Computed values

1. In2GeS (I-42d): r2SCAN+rVV10 shear modulus μ 23 GPa, modulus of elasticity 60 GPa